Computed values

Crystal	Space group	Case	Method	Remark	Result
α-quartz silicon dioxide	-	P$_{Si}$–V$_{Si}$ pair, net spin 2 μB at charge +1 and 1 μB at charge 0	DD-r2SCAN	such values missed their lab check	E$_{em}$ for electron capture at q = +1 (vertical, if radiative) 1.62 eV; vertical photoionisation energy for electron release from charge state 0 9.00 eV; classical (Franck-Condon) emission energy for radiative hole capture at charge 0 1.58 eV; E$_{abs}$ for hole photoemission to the valence band from q = +1 (vertical) 8.96 eV
α-aluminium oxide	R$\bar{3}$c, No. 167	point defect Li$_{Al}$, net spin 1 μB at charge +1 and 0 μB at charge 0	r2SCAN meta-GGA	the spin is unsure; such energies were too low in their lab check	E$_{em}$ for electron capture at q = +1 (vertical, if radiative) 5.70 eV; E$_{abs}$ for hole photoemission to the valence band from q = +1 (vertical) 1.45 eV